compound & symmetry & case & theory & remark & result \\
\hline
monoclinic NbP2 & C2/m & - & DFT (r2SCAN) & - & ΔE_f -0.77 eV per atom \\
hexagonal Co2YPrI & P-6m2 & - & DFT (PBEsol) & - & calculated density 6.98 g/cm3; DOS at the Fermi level 0.87 per eV per atom \\
CaLaRh2Si2 & P4/nmm & - & r2SCAN+rVV10 & - & ΔE_f -0.95 eV per atom \\
CrLiSi2O6 pyroxene & C2/c & - & r2SCAN+U & - & calculated density 3.43 g/cm3; E_hull (compound itself excluded from the hull) -8 meV per atom \\
tetragonal RhBaGe3 & I4mm & - & DFT (PBE) & - & ΔE_f -0.58 eV per atom \\
cubic Ir8Co15B6 & Fm-3m & - & DFT (r2SCAN) & - & computed energy gap 0.00 eV \\
BaCaSn2 & Pmmn & - & DFT (PBE) & - & calculated density 4.87 g/cm3; atomisation energy per atom 3.20 eV per atom; DOS at the Fermi level 0.45 per eV per atom \\
HfO2: polar orthorhombic HfO2 with 1 La and 1 Zr added, and 2 Hf and 1 O removed, in charge state −2, structure 9c6bd9 & - & - & PBEsol & - & energy referenced to the starting point -0.39 eV \\
orthorhombic AlRu2Ca2 & Immm & - & DFT (r2SCAN) & - & volume per atom 20.8 Å³ per atom \\
Sr2Pd6Sb & C2/m & - & DFT (r2SCAN) & - & compression modulus 97 GPa \\
(021) orthorhombic RhOF surface & Pmn21 & - & DFT (r2SCAN) & may be polar & surface energy σ 1.01 J/m² \\
(10-10) hexagonal AuNi2Mg3La3 surface & P-6 & no spin & DFT (r2SCAN) & - & surface energy σ 0.93 J/m² \\
Li4V2O5 & C2/m & - & DFT (r2SCAN) & - & volume per atom 8.5 Å³ per atom \\
NaCl-type LaO & - & - & r2SCAN+rVV10 & - & calculated density 7.62 g/cm3; E_hull (compound itself excluded from the hull) -15 meV per atom; atomisation energy per atom 6.67 eV per atom; DOS at the Fermi level 0.51 per eV per atom \\
tetragonal ScSrSb & I4/mmm & - & r2SCAN+rVV10 & - & ΔE_f -0.99 eV per atom \\
orthorhombic RhCoGe & Pnma & - & DFT (r2SCAN) & - & volume per atom 13.0 Å³ per atom \\
monoclinic ordered BSe0.5S0.5 & P2/m & - & r2SCAN+D4 & - & volume per atom 15.1 Å³ per atom \\
orthorhombic Ca2AgKCl6 & Pmc21 & - & r2SCAN+rVV10 & - & magnetic moment 0.00 μB per atom \\
tetragonal TlPd3 & I4/mmm & - & DFT (r2SCAN) & - & ΔE_f -0.23 eV per atom \\
C15 Pt2Gd & - & - & DFT (r2SCAN) & - & computed energy gap 0.00 eV \\
tetragonal Zr8P9Se7 & P4mm & - & r2SCAN+rVV10 & - & elastic shear modulus 54 GPa; Young's modulus 139 GPa \\
Hf2CS2 & R-3m & - & DFT (r2SCAN) & - & ΔE_f -1.41 eV per atom \\
CHI3 & - & - & PBE-D3 & - & crystal lattice energy 93.9 kJ/mol; molar specific volume 86.0 cm³/mol \\
hexagonal NiFeP & P-62m & - & DFT (r2SCAN) & - & volume per atom 11.2 Å³ per atom \\